First-principles data

Compound & Space group & Theory & Volume [Å³/atom] \\
\hline
AlB2 & I41/amd & r2SCAN meta-GGA & 8.3 \\